Within r2SCAN, AlGeP (P3m1) (remark: signs depend on the cell's orientation) is found to have a bare electronic contribution to r22 of -0.25 pm/V.
Within r2SCAN+U shifted to the HSE06 gap, NaV2O5 (Pmmn) is found to have a 589 nm refractive index of 1.50.